DFT results

Within r²SCAN, Sb substituting for Si at the coincidence interface of tetragonal MoSi2(110) with Ta-terminated WC-type TaN(0001) (most stable site, one solute atom per 0.71 nm², matched at 4:9 surface cells, rotated by 0.1°, TaN strained by 2.8% and 2.5%) (remark: an idealized interface, with no sites tried inside the TaN) is found to have a minimum Sb-Si distance from the solute of 2.65 Å, a minimum Sb-Mo distance from the solute of 2.69 Å, a minimum Sb-Ta distance from the solute of 2.77 Å, a q_Bader of the Sb solute of -0.33 e and an atomic volume of the Sb solute (Voronoi) of 15.6 Å^3.